Calculated properties

Q: What does r2SCAN+rVV10 give for a C atom (in C10H9Ru; bonded to H and 2 C, and to 2 Ru of the surface) of reacted RuCp2 (split into C10H9Ru (on Al and Ru) and H (on Ru)) on clean (110) surface of RuAl (adsorbed at an areal density of 1.00/nm²) (remark: other products may be lower)?
A: The C–H bond length is 1.21 Å, the minimum C–C bond length is 1.47 Å, the max. C-C bond distance is 1.50 Å, the length of the shortest bond from carbon to surface ruthenium is 2.12 Å, the longest C–Ru(surf) bond length is 2.34 Å and the z coordinate relative to the highest non-hydrogen atom of the slab without adsorbate is 1.8 Å.

Q: What does LAK + defect scattering theory give for a substitutional C impurity at the Si site in tetragonal ditantalum silicide [I4/mcm] (remark: not checked against measurements; spin-orbit coupling would change it)?
A: The average residual resistivity per at.% over crystal directions, dilute limit is 14.2 μΩ cm per at.%.

Task: estimate the binary-encounter-Bethe (BEB) theory on Hartree-Fock orbitals with an ωB97M-V threshold result for gaseous GeHCl (name: chlorogermylene) (remark: not checked against measurements).
Answer: electron-impact total ionization cross section (TICS) at 70 eV 7.34 Å², electron-impact total ionization cross section (TICS) at 100 eV 6.82 Å², electron-impact total ionization cross section (TICS) at 200 eV 5.05 Å², electron-impact total ionization cross section (TICS) at 500 eV 2.80 Å² and electron-impact total ionization cross section (TICS) at 1000 eV 1.66 Å²

Q: What does DFT-PBEsol give for Hf-doped SrTiO₃ perovskite (1 Hf replacing Ti per 4 f.u.) ((111) film clamped to the lattice of SrRuO3, space group P1, pseudocubic axes a ≤ b ≤ c, single domain at 0 K and fixed strain) (remark: the same calculation in r2SCAN+rVV10 missed its lab check; for one orientation of the dopants; seems to include a switch that may be irreversible; the cell is polar, so this may be a frozen ferroelectric's response; omits the quantum motion that keeps real SrTiO3 non-polar)?
A: The secant permittivity along the film normal between ±1 MV/cm is 157, the field-induced polarization perpendicular to the film at 1 MV/cm, for the stiffer field polarity is 8.45 μC/cm2 and the out-of-plane energy storage density at 1 MV/cm (stiffer polarity) is 3.83 J/cm³.